Simulation summary

| Compound | Symmetry | Case | Functional | Result | measured |
|---|---|---|---|---|---|
| SrB12O19 | Pmn21 | compare: mixture | RPBE against the same mixture relaxed again | RPBE reaction energy for formation from the competing phases 62 meV per atom | - |
| cubic pyrochlore Bi$_2$Ti$_2$O$_7$ | - | - | DD-r2SCANH with spin-orbit coupling | calculated bandgap 3.54 eV | band gap 2.9 eV (powder) |
| InMoO$_4$(OH) | P$\bar{1}$ | (100) surface | r2SCAN+rVV10 | ionization energy (IE) calculated with a semilocal XC functional 9.31 eV; depth of the conduction band minimum below the vacuum level in semilocal DFT 5.50 eV | - |
| Tb4Y6Te15 | C2/m | - | r2SCAN+D4 | bulk modulus B$_0$ 27 GPa | - |
| Ag$_{12}$PbMg$_5$Ge$_6$Se$_{24}$ | C2 | - | HSEsol | average volume per atom 25.5 Å³/atom | - |
| K$_2$ThTi$_2$O$_7$ | Cmc2$_1$ | - | r2SCAN | average volume per atom 13.5 Å³/atom | - |
| Ba$_2$InAsTe$_2$ | Pnma | - | r2SCAN+rVV10 | net magnetization 0.00 μB per atom | - |
| BaHgTe$_2$ | Pa$\bar{3}$ | - | r2SCAN+rVV10 | mass density 6.28 g/cm³; energy relative to the most stable decomposition products 46 meV per atom; cohesive energy of the solid 3.09 eV atom⁻¹ | - |
| W$_6$TeBr$_3$Cl$_7$ | R32 | - | r2SCAN+rVV10 | average volume per atom 27.0 Å³/atom | - |
| Ti$_2$GeO$_6$ | I4/m | - | r2SCAN | net magnetization 0.00 μB per atom | - |
| Bi2Zr5O13 | P21/c | - | HSE06 | calculated bandgap 3.55 eV | - |
| (112) ZrWMo surface | Imma | - | PBEsol | surface energy σ 3.07 J/m^2 | - |
| K$_2$PdAs$_2$ | Cmcm | - | r2SCAN+rVV10 | shear modulus G 9 GPa; E 25 GPa | - |
| GaAlSb2 | I-42d | (211) surface | r2SCAN+rVV10 | surface energy σ 0.79 J/m^2 | - |
| Ac$_4$Ti$_3$O$_{12}$ | P6$_3$ | - | r2SCAN | average volume per atom 13.2 Å³/atom | - |
| GeSi3 | P-3m1 | - | r2SCAN+rVV10 | ΔH$_f$ 0.02 eV atom⁻¹ | - |
| FeGe$_{16}$Si$_6$O$_{44}$(PO$_4$) | P1 | (01$\bar{1}$) surface | r2SCAN | surface energy σ 1.24 J/m^2 | - |
| Sc2ZrC2 | R-3m | - | r2SCAN+rVV10 | mass density 4.22 g/cm³; cohesive energy of the solid 6.72 eV atom⁻¹; DOS at the Fermi level 0.412 per eV per atom | - |
| Na3Dy4Cu24PdO32 | Cm | - | r2SCAN+U | average volume per atom 10.8 Å³/atom | - |
| TiWCrCo3SnGe2 | Pmn21 | - | r2SCAN | maximum magnetic moment on an individual atom 2.54 μB; μ_0M_s 0.00 T; magnitude of the spin polarisation P at the Fermi energy 0.00 %; lowest energy among non-FM spin configurations, referenced to FM -81.2 meV per magnetic atom | - |
| PbZn(BO$_3$)$_2$ | P2/c | - | r2SCAN+rVV10 | net magnetization 0.00 μB per atom | - |
| AgPdO2 | I41/amd | - | r2SCAN | mass density 7.55 g/cm³; energy relative to the most stable decomposition products 66 meV per atom; cohesive energy of the solid 3.52 eV atom⁻¹; DOS at the Fermi level 0.50 per eV per atom | - |
| Cu$_2$TiO$_3$ | P4/mmm | - | HSE06 | average volume per atom 32.0 Å³/atom | - |
| AlCrF$_6$ | R$\bar{3}$ | - | r2SCAN | net magnetization 0.38 μB per atom | - |